Crystal, Space group, Functional, Remark, ΔH_f [eV per atom], experimental value
Mo2WTa3, Cmmm, PBEsol, -, -0.1, -
ordered Hf0.25Zr0.75S1.5Se0.5, Cm, rVV10, -, -1.6, -
Cd2Hg3Te5, Imm2, BEEF-vdW, doubtful: it includes the strain energy of another functional's geometry, -0.2, -
BeCs4As2, R-3m, MS2, -, -0.4, -
Ga2Ru8TaZr5, P2/m, PET-OMat-S (machine-learned potential), -, -0.6, -
ordered Zr0.5Ti2.5Co2Si3, Amm2, r2SCAN+rVV10, doubtful: it includes the strain energy of another functional's geometry, -0.8, -
reidite (ZrSiO4), -, N12, -, -3.1, "ZrSiO4 (zircon, I41/amd): formation enthalpy -2033.4 kJ/mol, or -3.5125 eV/atom"
ordered CoNiGe0.5Si1.5, Fmm2, PBEsol, -, -0.5, -
Hf3PdNiCuAl3, P-6, r2SCAN, -, -0.6, -
In5LiS4Se4, P-42m, PBEsol, -, -0.6, -
Hf5ZrN6, P-6, PET-OMat-S (machine-learned potential), -, -1.6, -
Pt2CoPdNi4Si4, I4mm, vdW-DF2, -, -0.4, -
AlCrIn2O6, R3, AM05, doubtful: it includes the strain energy of another functional's geometry, -2.0, -
Y4Ru4Ga, C2/m, mBEEF, doubtful: it includes the strain energy of another functional's geometry, -0.4, -
NiCo3Rh8Mo4, Cm, r2SCAN, -, -0.1, -
Bi2SbTe, R-3m, r2SCAN, doubtful: it includes the strain energy of another functional's geometry, 0.0, -
In3YLa2S6, C2/m, SevenNet-l3i5 (machine-learned potential), -, -1.4, -
Sn3CuBa, I4mm, PBEsol, -, -0.5, -
ordered ScPd4ZnIn1.5Ga0.5, Immm, MACE-MPA-0 (machine-learned potential), doubtful: it relaxed to a cell whose proportions differ from the given one's by over 8%, -0.7, -
Ni9Nb2Ti2Zr2, P1, r2SCAN, -, -0.2, -
RuCeAsO, P4/nmm, MS-B86bl, doubtful: it includes the strain energy of another functional's geometry, -1.8, -
ordered K0.5Na0.5SrBr3, R3, PBEsol, -, -2.1, -
ZrAg3NaSe4, P-43m, PBEsol, -, -0.7, -
NbTiSi4, F222, PET-OMAD-S (machine-learned potential), -, -0.7, -